Calculated properties

crystal & system & method & remark & energy of the initial state relative to the neutral site alone and H2 in the gas [eV] & energy of the transition state relative to the neutral site alone and H2 in the gas [eV] & energy of the final state relative to the neutral site alone and H2 in the gas [eV] \\
\hline
host In-O bond close to the interface of an amorphous Al2O3 film on amorphous InGaZnO4 & 2.0 Å into the amorphous InGaZnO4 from interface 1, total charge 0, reaction: In-O + H2 → In-H + H-O & HSE06 hybrid DFT & one path at one site in one model; the bonds that change differ from those named; an end point may not be fully relaxed; not checked against measurements & 0.38 & 1.10 & -0.36 \\